DFT results

Q: What does r²SCAN+rVV10 give for Sn2Si3 (space group Imm2)?
A: The electronic density of states near the Fermi level (within about 0.4 eV) is 0.070 states/eV per atom.

Task: estimate the r²SCAN+D3(BJ)-ATM result for monoclinic AlGaCdZnCa (space group No. 5).
Answer: electronic density of states near the Fermi level (within about 0.4 eV) 0.309 states/eV per atom

Task: estimate the DFT-r2SCAN result for CaF2-type platinum dialuminide (remark: doubtful).
Answer: electronic density of states near the Fermi level (within about 0.4 eV) 0.327 states/eV per atom

Q: What does WC give for Co4Ni4AsP3 (space group I4mm)?
A: The electronic density of states near the Fermi level (within about 0.4 eV) is 0.415 states/eV per atom.

Task: estimate the DFT (LDA) result for tetragonal Ta₃Te₂ (space group No. 139).
Answer: electronic density of states near the Fermi level (within about 0.4 eV) 0.562 states/eV per atom

Q: What does DFT-r2SCAN give for orthorhombic PbPtMg₂Sr (space group No. 42)?
A: The electronic density of states near the Fermi level (within about 0.4 eV) is 0.545 states/eV per atom and the frequency of the highest optical mode at Γ in the computed cell is 273.6 cm⁻¹.

Task: estimate the MVS result for trigonal Pb₄S₃Se₃Te₂ (space group No. 156).
Answer: electronic density of states near the Fermi level (within about 0.4 eV) 0.377 states/eV per atom

Q: What does DFT-PBEsol give for monoclinic Pd₂Ba₂Si₃Ge₃ (space group No. 5)?
A: The electronic density of states near the Fermi level (within about 0.4 eV) is 0.344 states/eV per atom, the Voigt–Reuss–Hill shear modulus is 47.36 GPa, the polycrystalline Young's modulus (Hill) is 120.1 GPa, the frequency of the highest optical mode at Γ in the computed cell is 304.7 cm⁻¹, the excess enthalpy over a mechanical mixture of I4mm BaPdSi₃ and I4mm BaPdGe₃ is 6.592 meV/atom and the VRH Poisson's ratio is 0.268.

Task: estimate the DFT-r2SCAN result for monoclinic Zn₂Sn₂AsBiSb₂ (space group No. 5).
Answer: electronic density of states near the Fermi level (within about 0.4 eV) 0.044 states/eV per atom, frequency of the highest optical mode at Γ in the computed cell 225.5 cm⁻¹ and excess enthalpy over a mechanical mixture of C2 Zn₂Sn₂AsSb₃ and C2 Zn₂Sn₂AsBi₃ -1.798 meV/atom

Q: What does DFT-PBEsol give for tetragonal YTe₂ (space group No. 129) (remark: doubtful)?
A: The electronic density of states near the Fermi level (within about 0.4 eV) is 0.186 states/eV per atom.

Task: estimate the r²SCAN+rVV10 result for rhombohedral TiZrHfTe₆ (space group No. 146).
Answer: electronic density of states near the Fermi level (within about 0.4 eV) 0.382 states/eV per atom

Q: What does MS-PBEl give for VMoGe4 (space group C2/m)?
A: The electronic density of states near the Fermi level (within about 0.4 eV) is 0.375 states/eV per atom.